First-principles data

Calculations on one impact of a neutral 25 eV Ar atom on rearranged form of amorphous SiO2 with F (incident along the normal, on a line that passes 0.81 Å from F at the top and 1.47 Å from Si 1.3 Å below the top, slab at 0 K) with r²SCAN+rVV10 on r²SCAN geometries (remark: not checked against measurements; one trajectory, not a mean; a learned potential made the glass) yield an energy of the relaxed post-impact slab and all outgoing species at rest, relative to the initial slab plus the isolated projectile of 2.87 eV.

Calculations on one impact of a neutral 25 eV Ar atom on fluorine-terminated silicon (100) in the 2×1 reconstruction (one F at each end of every dimer) (incident along the normal, aimed at a point 0.1 Å from the highest Si atom, on a line that passes 0.59 Å from F 1.5 Å above the top and 0.10 Å from Si at the top, slab at 0 K) with RPBE on r²SCAN geometries (remark: not checked against measurements; one trajectory, not a mean) yield an energy of the relaxed post-impact slab and all outgoing species at rest, relative to the initial slab plus the isolated projectile of 3.03 eV.

Calculations on one impact of a neutral 25 eV Ar atom on HfO2(-111) (monoclinic, fluorinated, 18.3 F/nm²) (incident along the normal, aimed at a point 0.1 Å from the highest atom, which is F, on a line that passes 0.08 Å from F 1.8 Å above the top and 0.69 Å from Hf at the top, slab at 0 K) with r²SCAN+rVV10 on r²SCAN geometries (remark: not checked against measurements; one trajectory, not a mean) yield an energy of the relaxed post-impact slab and all outgoing species at rest, relative to the initial slab plus the isolated projectile of 1.27 eV.